Computed values

Compound  Space group  Theory  Result  measured
orthorhombic Cu₃OCl₂(051)  Imm2, #44  r²SCAN  E_surf 0.20 J/m2  -
rhombohedral Ca₆Zr₇Ti(BO₃)₁₄  R-3, #148  r²SCAN  mass density 3.71 g/cm^3; energy relative to competing phases 34 meV per atom; atomization energy per atom 6.88 eV/atom  -
olivine-type beryllium aluminate  -  r²SCAN  bulk modulus B 236 GPa  bulk modulus = 242 GPa
rhombohedral Co₃Sb₄O₆F₆  R3, #146  r2SCAN+U  max. atomic moment 2.63 μ_B; saturation magnetization 0.00 T; energy gain of the FM state over the most stable alternative spin configuration -31 meV per magnetic atom  -